We ran r2SCAN meta-GGA on TlCuC₂N₂ (space group P4/mmm) and found that its D_calc is 4.43 g/cm3, its decomposition energy (negative if stable) is 303 meV atom⁻¹ and its atomisation energy per atom is 4.83 eV/atom. We ran DFT (PBE) on IrLaSi₃ (space group I4mm) and found that its net magnetization is 0.0 μB/atom. When KTiF5 (space group C2221) is calculated with DFT (PBE), the cell volume per atom is 17 A^3/atom. We ran HSE06 hybrid DFT on Li7AsTe2 (space group Cmcm) and found that its calculated smallest direct gap is 2.38 eV.